Calculated properties

According to DFT-r2SCAN, monoclinic Ca2GeO4 (space group P2_1/c) has a specific heat capacity at constant volume cV (T = 298 K) of 0.627 J/(g K). According to DFT-r2SCAN, Sr2Ga2S5 (space group Pbca) has a specific heat capacity at constant volume cV (T = 298 K) of 0.432 J/(g K). According to DFT-r2SCAN, lacunar spinel AlMo4S8 (space group F-43m) has a specific heat capacity at constant volume cV (T = 298 K) of 0.412 J/(g K). At the DFT-r2SCAN level, delafossite AgRhO2 (space group R-3m) shows a specific heat capacity at constant volume cV (T = 298 K) of 0.315 J/(g K). According to r²SCAN+rVV10, triclinic Ni2P2Se3S3 (space group P1) has a specific heat capacity at constant volume cV (T = 298 K) of 0.429 J/(g K). According to r²SCAN+rVV10, tetragonal BeCdSn2As4 (space group I-4) has a specific heat capacity at constant volume cV (T = 298 K) of 0.278 J/(g K). According to DFT-r2SCAN, orthorhombic CsTeF5 (space group Pnma) has a specific heat capacity at constant volume cV (T = 298 K) of 0.427 J/(g K). At the DFT-r2SCAN level, tetragonal RbNaO (space group P4/nmm) shows a specific heat capacity at constant volume cV (T = 298 K) of 0.556 J/(g K). At the DFT-r2SCAN level, Ba2HfTiN4 (space group P4mm) shows a specific heat capacity at constant volume cV (T = 298 K) of 0.289 J/(g K). At the r²SCAN+U level, triclinic AgNi(SO4)2 (space group P-1) shows a specific heat capacity at constant volume cV (T = 298 K) of 0.554 J/(g K). According to DFT-r2SCAN, orthorhombic Mg6Ge2Si (space group Immm) has a specific heat capacity at constant volume cV (T = 298 K) of 0.643 J/(g K). At the DFT-r2SCAN level, trigonal BaZn2As2 (space group P-3m1) shows a specific heat capacity at constant volume cV (T = 298 K) of 0.288 J/(g K).